Calculated properties

Calculations on SrLa3SbSe4 in C2/m with r²SCAN yield an E_form of -2.1 eV/atom.
With r²SCAN, we obtain for YNi2 in Cmcm an E_form of -0.3 eV/atom.
Calculations on SrCuIn5 in #107 with r²SCAN yield an E_form of -0.3 eV/atom.
In experiments on ZrO2 (phase not stated), the formation enthalpy is -1097 kJ/mol (298 K). Calculations on ZrO2 in #194 with r²SCAN yield an E_form of -3.2 eV/atom.
With r2SCAN+rVV10, we obtain for MnZrSe3 in R3c an E_form of -1.2 eV/atom.
Calculations on Cu3AlAs2 in #8 with r2SCAN+rVV10 yield an E_form of -0.2 eV/atom.
Calculations on Ni2W2O9 in #36 with r2SCAN+U yield an E_form of -1.6 eV/atom.
Calculations on Zn2ZrTiTe6 in #6 with r2SCAN+rVV10 yield an E_form of -0.7 eV/atom.
Calculations on CaCu3MnTc3O12 in R-3 with r2SCAN+U yield an E_form of -1.7 eV/atom.
With r²SCAN, we obtain for Ba3IrO5 in #139 an E_form of -2.2 eV/atom.
With r2SCAN+U, we obtain for LaMnRhO4 in #2 an E_form of -2.3 eV/atom.
With r²SCAN, we obtain for Mn3FeIr2 in #38 an E_form of -0.3 eV/atom.
Calculations on Al2HfN3 in #194 with r²SCAN yield an E_form of -1.5 eV/atom.
With r2SCAN+U+rVV10, we obtain for AuVCl6 in #14 an E_form of -0.9 eV/atom.
With r2SCAN+rVV10, we obtain for ScIn5S4 in #6 an E_form of -0.9 eV/atom.
Calculations on V2SiO6 in #1 with r2SCAN+U yield an E_form of -2.6 eV/atom.
Calculations on In3NbS6 in #44 with r2SCAN+rVV10 yield an E_form of -0.9 eV/atom.
Calculations on SrBi2Se4 in #11 (spin-restricted) with r²SCAN yield an E_form of -1.0 eV/atom.
With r²SCAN, we obtain for Ni2ReAl in I4/mmm (no spin) an E_form of -0.1 eV/atom.
With r²SCAN, we obtain for YRhB2O6 in #14 an E_form of -2.5 eV/atom.
With r2SCAN+rVV10, we obtain for Co2Al2S5 in I-4 an E_form of -0.9 eV/atom.
Calculations on Bi2AlO5 in #1 with r2SCAN+rVV10 yield an E_form of -1.9 eV/atom.
With r2SCANh, we obtain for Ga3Al5O12 in #2 an E_form of -2.9 eV/atom.
Calculations on Co2Pd3Zn4 in P4/nmm with r²SCAN yield an E_form of -0.4 eV/atom.
With r²SCAN, we obtain for Ti3Te2 in I4/mmm an E_form of -0.6 eV/atom.
Calculations on Ni3In2Bi5 in #164 with r2SCAN+rVV10 yield an E_form of 0.0 eV/atom.
With r²SCAN, we obtain for AcThPO2 in #156 an E_form of -3.1 eV/atom.
Calculations on ZnSc2CrO6 in #2 with r2SCAN+U yield an E_form of -2.9 eV/atom.
With r2SCAN+rVV10, we obtain for Be2CON2 in #31 an E_form of -1.4 eV/atom.
With r2SCAN+rVV10, we obtain for BiSi2Se6 in #2 an E_form of -0.4 eV/atom.
With r2SCAN+U, we obtain for Y2Ni2O5 in C2/m an E_form of -2.6 eV/atom.
Calculations on AlRuO3 in #15 with r²SCAN yield an E_form of -2.1 eV/atom.